First-principles data

formula; case; functional; remark; C_Q(¹⁷O) [MHz]; asymmetry parameter of the nuclear quadrupole interaction
a-InGaZnO₄ obtained at a quenching rate of 270 K ps⁻¹; "O atom (of a hydroxyl; neighbours Zn at 2.00 Å (which has 4 O), In at 2.16 Å (5 O), In at 2.60 Å (6 O); H at 0.977 Å; 0.98 Å from the defect) at interstitial H (charge +1; as a hydroxyl; nearest metals Zn at 2.3 Å, In at 2.5 Å, Zn at 2.8 Å, In at 2.9 Å and Zn at 3.1 Å)"; LAK on r2SCAN geometries; "such values missed their lab check; a learned potential made the glass"; -5.86; 0.49